First-principles data

crystal & case & functional & result \\
\hline
second intermediate (INT2) in Si-N bond cleavage by OH⁻(aq) in silicon nitride represented by the cluster Si(OH)$_3$-NHSiH$_3$ & 4 further explicit waters, etchant at 1 mol/L, associative path; at this point: adduct & B3LYP-D4/C-PCM & Si–N_LG distance (LG: leaving group) 2.049 angstrom \\
second transition state of Si-N bond rupture in the wet etching of SiCN by aqueous HF$_2$⁻ (cluster model SiF$_3$-N(CH$_3$)$_2$) & 3 further explicit waters, etchant at 1 mol/L, associative path; at this point: 2 H transfers & B3LYP-D4/C-PCM & Si–N_LG distance (LG: leaving group) 1.794 angstrom; magnitude of the imaginary vibrational frequency 880 1/cm \\
the fifth intermediate in the aqueous cleavage of the Si-N bond of Si(NH2)F2-N(SiH3)2 (a cluster model of silicon nitride) by HO2⁻ (keeping its O-O bond) & 3 further explicit waters, etchant at 1 mol/L, associative path; at this point: adduct & B3LYP-D4/C-PCM & Si–N_LG distance (LG: leaving group) 2.045 angstrom \\
the fifth intermediate in the aqueous cleavage of the Si-N bond of Si(NH2)F2-NHSiH3 (a cluster model of silicon nitride) by HF with H3PO4 & 3 further explicit waters, etchant at 1 mol/L, its parts already together, associative path; at this point: adduct & B3LYP-D4/C-PCM & Si–N_LG distance (LG: leaving group) 1.927 angstrom; new Si–O bond length 1.804 angstrom; angle between the newly bound group and the leaving group at the reaction center 91 deg \\
first intermediate in the aqueous cleavage of the Si-N bond of Si(NHSiH3)2(NH2)-NHSiH3 (a cluster model of silicon nitride) by HO2⁻ (keeping its O-O bond) & 3 further explicit waters, etchant at 1 mol/L, associative path; at this point: adduct & B3LYP-D4/C-PCM & Si–N_LG distance (LG: leaving group) 1.746 angstrom; new Si–O bond length 1.960 angstrom; angle between the newly bound group and the leaving group at the reaction center 83 deg \\
third reaction intermediate for H$_3$PO$_4$-induced rupture of the Si-N bond in a SiF$_3$-NHSiH$_3$ cluster representing silicon nitride, in aqueous solution & 1 further explicit water, etchant at 1 mol/L, associative path; at this point: adduct & B3LYP-D4/C-PCM & Si–N_LG distance (LG: leaving group) 1.938 angstrom \\
third transition state in the aqueous cleavage of the Si-N bond of Si(NHSiH3)2(OH)-NHSiH3 (a cluster model of silicon nitride) by HO2⁻ (keeping its O-O bond) & 3 further explicit waters, etchant at 1 mol/L, associative path; at this point: Si-N breaks & B3LYP-D4/C-PCM & Si–N_LG distance (LG: leaving group) 2.607 angstrom; magnitude of the imaginary vibrational frequency 61 1/cm \\
first TS of Si-N bond scission by NH$_3$ in aqueous solution (Si(OH)$_3$-NH$_2$ cluster model of silicon nitride) & 3 further explicit waters, etchant at 1 mol/L, associative path; at this point: Si-N forms & B3LYP-D4/C-PCM & Si–N_LG distance (LG: leaving group) 1.898 angstrom; magnitude of the imaginary vibrational frequency 85 1/cm; length of the partially formed Si-N bond 2.595 angstrom; forming bond–leaving group bond angle 172 deg \\